Calculated properties

Formula; System; Method; Remark; Formation energy w.r.t. CH₄(g) + SiH₄(g) + H₂(g) [eV]; Change in E_ads with respect to the pristine surface (positive = less strongly bound) [eV]
SiCH3 adsorbed on Co/Si-terminated CoSi(100) precovered with 6.8 N per nm²; 1.17 nm² cell; optB88-vdW//rev-vdW-DF2; "the same calculation in rev-vdW-DF2 missed its lab check on clean surfaces; the surface itself rearranges; the layer rearranges into a lower form than its reference; may include a further rebuilding of the surface"; -0.32; -0.14